DFT results

1. low-density non-crystalline InGaZnO₄ (mass density 5.24 g/cm³), O atom (bonded to 2 In and 1 Ga; 2.86 Å from the defect) at an O vacancy (charge 0; the missing O was bonded to 2 Ga and 1 Zn; nearest metals Zn at 1.5 Å, Ga at 1.5 Å, Ga at 2.6 Å, In at 3.3 Å and In at 3.8 Å): HSE06 on r2SCAN geometries (remark: such values missed their lab check; a learned potential made the glass; includes a lasting rearrangement of the glass; the sign means little, as η is near 1) electric quadrupole coupling constant C_Q of the O-17 nucleus 3.13 MHz